Calculations on neutral Ge on the Si site in Si₂CGe (P4̄m2) (-1% biaxial epitaxial strain on (001) (ordered-phase indexing), 32-atom simulation cell, elemental phases as reference) with PET-OMat-S (machine-learned potential) yield an E_form of 0.50 eV.
With PET-OMat-S (machine-learned potential), we obtain for the (101̄0) NiAs-type chromium antimonide surface (P6₃/mmc) (thickness t = 10.4 Å) an E_surf of 0.89 J m⁻².
With DFT-PBEsol, we obtain for Li₂In₂TaNb₃N₈ (C222) a density of 7.996 g/cm³, a ⟨dNN⟩ of 2.137 Å, a lattice parameter a of 6.172 Å, a b-axis lattice constant of 8.865 Å, a unit cell dimension c of 6.189 Å and a mean interatomic distance between tantalum and its 6 nearest neighbouring atoms of 2.140 Å.
With SCAN, we obtain for MoVS4 (P-6m2) a D(E) averaged from about 0.4 eV below to about 0.4 eV above EF of 0.155 states/eV per atom, a spin polarisation near the Fermi level of -37.50 % and a largest on-site spin moment of 0.968 Bohr magnetons.